DFT results

Calculations on the aqueous half-reaction [Co(NH3)(H2O)5]³⁺ + e⁻ ⇌ [Co(NH3)(H2O)5]²⁺ with r2SCAN-D4/SMD//B3LYP-D4 with no outer waters and a literature proton hydration energy (remark: the same calculation in ωB97M-V/SMD missed its lab check; the method's mean absolute error on like measurements is 0.26 V) yield a standard electrode potential vs SHE of 1.66 V.

With LC-ωPBE-D3(BJ)/SMD//B3LYP-D4 with no outer waters and a literature proton hydration energy, we obtain for the [Ru(C6H4O2)(H2O)4]⁺(aq)/[Ru(C6H4O2)(H2O)4](aq) half-cell (ligand, in any protonation state: catecholate) (remark: the same calculation in ωB97M-V/SMD missed its lab check; the method's mean absolute error on like measurements is 0.44 V) a standard electrode potential vs SHE of -0.32 V.

With ωB97M-V/SMD//B3LYP-D4 with 12 explicit outer waters, we obtain for the aqueous half-reaction [MoF3(OH)(H2O)2] + e⁻ ⇌ [MoF3(OH)(H2O)2]⁻ (remark: the method's mean absolute error on like measurements is 0.19 V) a standard electrode potential vs SHE of 0.02 V.

Calculations on the aqueous half-reaction [Co(H2O)6]³⁺ + e⁻ ⇌ [Co(H2O)6]²⁺ with LC-ωPBE-D3(BJ)/SMD//B3LYP-D4 with no outer waters and a literature proton hydration energy (remark: the same calculation in ωB97M-V/SMD missed its lab check; the method's mean absolute error on like measurements is 0.44 V) yield a standard electrode potential vs SHE of 2.76 V.

With LC-ωPBE-D3(BJ)/SMD//B3LYP-D4 with no outer waters and a literature proton hydration energy, we obtain for the aqueous half-reaction [Ru(C3H4N2)(H2O)5]³⁺ + e⁻ ⇌ [Ru(C3H4N2)(H2O)5]²⁺ (ligand, in any protonation state: pyrazole) (remark: the same calculation in ωB97M-V/SMD missed its lab check; the method's mean absolute error on like measurements is 0.44 V) a standard electrode potential vs SHE of 0.74 V.

With PBE0-D3(BJ)/SMD//B3LYP-D4 with no outer waters and a literature proton hydration energy, we obtain for the aqueous half-reaction [Cu(NO3)2(H2O)4] + e⁻ ⇌ [Cu(NO3)2(H2O)2]⁻ + 2 H2O (ligand, in any protonation state: nitrate) (remark: the same calculation in ωB97M-V/SMD missed its lab check; the method's mean absolute error on like measurements is 0.38 V) a standard electrode potential vs SHE of 0.44 V.

Calculations on the aqueous half-reaction [SnF(OH)5]²⁻ + 2 H⁺ + 2 e⁻ ⇌ [SnF(OH)3]²⁻ + 2 H2O with r2SCAN-D4/SMD//B3LYP-D4 with no outer waters (remark: the same calculation in ωB97M-V/SMD missed its lab check; the method's mean absolute error on like measurements is 0.26 V) yield a standard electrode potential vs SHE of -0.21 V.

Calculations on the aqueous half-reaction [Pt(OH)4(H2O)2] + 2 e⁻ ⇌ [Pt(OH)4]²⁻ + 2 H2O with PBE0-D3(BJ)/SMD//B3LYP-D4 with 12 explicit outer waters (remark: the method's mean absolute error on like measurements is 0.19 V) yield a standard electrode potential vs SHE of 0.45 V.